rev-vdW-DF2 gives TiCpCl adsorbed on Si-terminated C54-TiSi2(111) a closest Ti(ads)–Si(surf) contact of 2.64 Å, a shortest bond from adsorbate Ti to surface Ti of 2.92 Å, a closest Cl(ads)–Ti(surf) contact of 2.57 Å, a maximum Ti-C bond length within the adsorbate of 2.40 Å, a max. C-C bond length (adsorbate) of 1.42 Å and an adsorbate Ti–Cl bond length of 2.51 Å.